RhPt5 (space group #65)
functional: MACE-MPA-0 (machine-learned potential)
bulk modulus: 246 GPa

FeAu7 (space group #225)
functional: BEEF-vdW
remark: not the ground state
volume: 18.1 Å³/atom

AgAl4 (space group #139)
functional: HSE06
energy of formation: 0.00 eV/atom

Rb4Br2IClF4 (space group Amm2)
functional: PBEsol
elastic Debye temperature: 154.0 K

Sc2ZnGa (space group P4/mmm)
functional: PBEsol
resistivity times mean free path, ρλ (mean over directions): 14.38 10⁻¹⁶ Ω m²
resistivity times mean free path, ρλ (in the basal plane): 14.22 10⁻¹⁶ Ω m²
resistivity times mean free path, ρλ (along c): 14.71 10⁻¹⁶ Ω m²
Poisson's ratio (Hill average): 0.264
longitudinal speed of sound in a polycrystal: 5.374 km/s
transverse speed of sound in a polycrystal: 3.045 km/s

Li3AgCl4 (space group #160), under biaxial strain of +1% in the (0001) plane
functional: evGW@r2SCAN
theoretical smallest direct gap: 5.990 eV

BeZnSi2P4 (space group I-4)
functional: PBEsol
elastic constant C13: 66.60 GPa
elastic constant C33: 156.6 GPa
elastic constant C44: 78.06 GPa
Poisson's ratio (Hill average): 0.232
longitudinal speed of sound in a polycrystal: 7.699 km/s
transverse speed of sound in a polycrystal: 4.546 km/s

Cd3Zn4Se7 (space group #160)
functional: SevenNet-l3i5 (machine-learned potential)
volume: 26.3 Å³/atom